crystal & space group & method & local magnetic moment on Mn [Bohr magnetons] \\
\hline
Zn4Pd15Mn & P4/mmm & r2SCAN meta-GGA & 4.14 \\